DFT results

Compound & Space group & System & Method & Result \\
\hline
orthorhombic ordered Cd0.5Hg0.25Zn0.25S & Amm2 & - & r2SCAN meta-GGA & mass density 5.360 g/cm^3; ⟨d_NN⟩ 2.445 Å; unit cell dimension a 4.064 Å; unit-cell edge length b 8.173 Å; c lattice constant 11.55 Å; mean S-site bond distance (CN = 4) 2.500 Å \\
orthorhombic ordered Sr0.5Ca0.5AuP & Imm2 & - & CAM-B3LYP & theoretical band-gap energy 2.0 eV \\
tetragonal Rb2KTeH & P4/mmm & +3% [100] uniaxial strain, lateral dimensions fixed & r²SCAN+D3(BJ)-ATM & total energy per atom referenced to zero strain 3.208 meV/atom; applied uniaxial stress (σ > 0 for tension) 1.004 GPa \\
trigonal SnPt2S4Se2 & P3m1 & -3% strain applied along the [1-100] axis & r²SCAN+D3(BJ) & softest optical mode frequency at q = 0 (negative if unstable) 20.70 cm^-1 \\